Zr4CuInN2 (zirconium copper indium nitride) in P-6m2
functional: r²SCAN
occupation n_4d per Zr atom: 2.8
normalized first moment of the occupied Zr 4d projected density of states about EF: -2.54 eV
occupation n_3d per Cu atom: 9.6
normalized first moment of the occupied Cu 3d projected density of states about EF: -3.00 eV
occupation n_5s per In atom: 1.1
normalized first moment of the occupied In 5s projected density of states about EF: -5.50 eV